With DFT-PBEsol, we obtain for the band of the Si-Cl stretch of Cl bonded to Hf and Si (mixed with the symmetric Si-Cl stretch of Cl bonded to Si; skeletal bend at Si bonded to three Cl and O; one mode per cell) at the reacting site after the step SiCl4 → SiCl3* + Cl* on bare monoclinic HfO2(-111) (1.3 nm² cell) (remark: not checked against measurements; the product may have lower forms) an infrared band strength per cell for out-of-plane polarisation of 0.3 km/mol.

Calculations on the band of the bend of OH bonded to Si (mixed with the Si-O stretch of OH bonded to Si; 2 modes per cell) at the reacting site after the step O-H* + SiH3(NiPr2) → O-SiH3* + HNiPr2 on α-cristobalite SiO2(101) surface with 4.9 single silanol groups per nm² (A_cell = 1.6 nm²) with rev-vdW-DF2 (remark: such values missed their lab check in r2SCAN+rVV10; another conformer than in r2SCAN+rVV10; the product may have lower forms) yield a harmonic vibrational frequency (intensity-weighted average) of 863 1/cm.